Simulation summary

With DFT (r2SCAN), we obtain for a Mn substitutional on Ti (Mn_Ti) (site 6 of 6) in Ti2CN in P3m1, #156 (1 out of 24) a substitution energy E_sub of 3.0 eV.
With DFT-PBEsol, we obtain for W substituting for Cd in wurtzite CdS in P63mc (1 in 18) (remark: doubtful) a substitution energy E_sub of 4.0 eV.
Calculations on a Ga substitutional on B (Ga_B) in Y2Ru2BSi2 in C2/m, #12 (1 out of 4) with DFT (r2SCAN) yield a substitution energy E_sub of 1.7 eV.
Calculations on Nb substituting for W in WMoSe2Te2 in P-3m1 (1 in 6) with DFT (r2SCAN) (remark: doubtful: it includes the strain energy of another functional's geometry) yield a substitution energy E_sub of -1.4 eV.
With DFT-PBEsol, we obtain for a Zn substitutional on Pt (Zn_Pt) in Hf2MoPt in Fm-3m, #225 (1 out of 8) a substitution energy E_sub of 1.9 eV.
Calculations on a P substitutional on C (P_C) (4-fold site) in Al6C3N2 in R-3m, #166 (1 out of 12) with hybrid DFT (HSE06) yield a substitution energy E_sub of 1.5 eV.
With hybrid DFT (HSE06), we obtain for a Mn substitutional on Pt (Mn_Pt) in A15 Cr3Pt in Pm-3n, #223 (1 out of 8) (remark: doubtful: the cells may differ in a second way, such as a distortion that only some of them made, so their differences needn't come from the stated change) a substitution energy E_sub of 0.9 eV.
With DFT-PBEsol, we obtain for a La substitutional on Sr (La_Sr) in SrAuSbSe3 in P21/m, #11 (1 out of 4) a substitution energy E_sub of -0.5 eV.
Calculations on a Zr substitutional on In (Zr_In) in rock-salt InP (1 out of 16) with PET-OMat-S (machine-learned potential) yield a substitution energy E_sub of -2.1 eV.
With rSCAN, we obtain for Cl substituting for Se (site 1 of 2) in Zn3Se2Te in P3m1 (1 in 8) (remark: doubtful: it includes the strain energy of another functional's geometry) a substitution energy E_sub of 1.3 eV.
Calculations on a Li substitutional on Si (Li_Si) (site 1 of 2) in SiO2 in P212121, #19 (1 out of 8) with DFT (r2SCAN) yield a substitution energy E_sub of 11.0 eV.
Calculations on a Sb substitutional on Ge (Sb_Ge) (site 3 of 3) in SnGe5Te6 in Pm, #6 (1 out of 10) with SOGGA11 (remark: doubtful: it includes the strain energy of another functional's geometry) yield a substitution energy E_sub of 0.4 eV.
With PET-OMat-S+D3(BJ) (machine-learned potential), we obtain for an Al substitutional on Ti (Al_Ti) in MgTiTa2O8 in C2, #5 (1 out of 4) a substitution energy E_sub of 1.5 eV.
Calculations on a Nb substitutional on Zn (Nb_Zn) in ilmenite-type ZnGeO3 in R-3, #148 (1 out of 8) with DFT (r2SCAN) yield a substitution energy E_sub of 1.3 eV.
With rev-vdW-DF2, we obtain for an Y substitutional on Ba (Y_Ba) in orthorhombic BaTiO3 (1 out of 8) a substitution energy E_sub of -0.2 eV.
Calculations on an As substitutional on N (As_N) (site 2 of 4) in HfZr4CN4 in I4mm, #107 (1 out of 20) with DFT-PBEsol (remark: doubtful: two programs disagree under PBEsol) yield a substitution energy E_sub of 4.7 eV.
Calculations on a Bi substitutional on Te (Bi_Te) in CsTe in Pbam, #55 (1 out of 16) with DFT-PBEsol yield a substitution energy E_sub of 1.1 eV.
Calculations on Bi substituting for P (next to 3 Nb and 3 Ti) in TiNb3C2P2 in P3m1 (1 in 8) with r2SCAN+SOC (remark: doubtful: it includes the strain energy of another functional's geometry) yield a substitution energy E_sub of 3.5 eV.
With DFT (r2SCAN), we obtain for a Mg substitutional on In (Mg_In) (next to 1 Al, 5 In and 8 Pd) in Pd4In3Al in P4/mmm, #123 (1 out of 12) a substitution energy E_sub of -0.6 eV.
Calculations on an As substitutional on Sc (As_Sc) in ScAlO3 perovskite in Pnma, #62 (1 out of 8) with PET-OMat-S (machine-learned potential) yield a substitution energy E_sub of 6.8 eV.
Calculations on Zn substituting for Pd in Rh2Pd in P-3m1 (1 in 9) with hybrid DFT (HSE06) yield a substitution energy E_sub of -1.5 eV.
With hybrid DFT (HSE06), we obtain for Ba substituting for Ta in TaB2 in P-3m1 (1 in 18) (remark: doubtful: it includes the strain energy of another functional's geometry) a substitution energy E_sub of 7.6 eV.
With hybrid DFT (HSE06), we obtain for In substituting for Zn (site 3 of 4) in Cd4Zn4S7Se in P3m1 (1 in 12) (remark: doubtful: it includes the strain energy of another functional's geometry) a substitution energy E_sub of 1.6 eV.
Calculations on Cd substituting for Al (3-fold site) in YAl3C3 in P63/mmc (1 in 24) with DFT (r2SCAN) (remark: doubtful) yield a substitution energy E_sub of 4.3 eV.
With DFT (LDA), we obtain for a Cl substitutional on F (Cl_F) in cubic ScF3 (1 out of 24) (remark: doubtful: it includes the strain energy of another functional's geometry) a substitution energy E_sub of 2.9 eV.
With hybrid DFT (HSE06), we obtain for Al substituting for B (site 2 of 2) in Ca4LuB3O10 in Cm (1 in 6) a substitution energy E_sub of 0.5 eV.
With WC, we obtain for a S substitutional on Cl (S_Cl) in Tl3ClBr2 in C2/m, #12 (1 out of 5) (remark: doubtful: it includes the strain energy of another functional's geometry) a substitution energy E_sub of 2.0 eV.
Calculations on a Cd substitutional on Zr (Cd_Zr) in zircon (ZrSiO4) (1 out of 6) with hybrid DFT (HSE06) (remark: doubtful: it includes the strain energy of another functional's geometry) yield a substitution energy E_sub of 13.8 eV.
Calculations on a Cr substitutional on Fe (Cr_Fe) (next to 8 Fe) in D03 Fe3Ge (1 out of 24) with DFT (r2SCAN) (remark: doubtful: two programs disagree under PBEsol) yield a substitution energy E_sub of 0.8 eV.
With DFT-PBEsol, we obtain for a Cu substitutional on As (Cu_As) in CdAs2 in I4122, #98 (1 out of 16) a substitution energy E_sub of 1.6 eV.
Calculations on Ir substituting for Rh (14-fold site) in Rh3NiAl4 in P4/mmm (1 in 12) with DFT (r2SCAN) yield a substitution energy E_sub of 0.2 eV.
Calculations on Ga substituting for Cd in Cu2CdSiS2Se2 in C2 (1 in 4) with PBEsol+D3 (remark: doubtful: it includes the strain energy of another functional's geometry) yield a substitution energy E_sub of 0.6 eV.